First-principles data

[DFT (PBEsol)] Fe6CoPt5 (space group P4/mmm, No. 123), same cell size and shape as Fe6CoNi5 (remark: doubtful): average DOS within approximately ±0.4 eV of the Fermi level = 1.061 states/eV per atom
[MACE-MPA-0+D3(BJ) (machine-learned potential)] Bi2O2Se (space group I4/mmm, No. 139), ε = +4.5% along [001], all other strain components zero: min. optical phonon freq. at Γ (imag. as negative) = 31.17 cm⁻¹
[PET-OMAD-S (machine-learned potential)] ordered AlP0.5Sb0.5 (space group R3m, No. 160), (10-10)-plane biaxial strain: -0.5%: strain energy = 0.447 meV/atom, average in-plane stress (tensile positive) = -0.589 GPa
[PET-OMat-S (machine-learned potential)] ordered In0.5Ga0.5P (space group P3m1, No. 156), applied [1-100]–[11-20] shear of +3.6%: min. optical phonon freq. at Γ (imag. as negative) = 61.09 cm⁻¹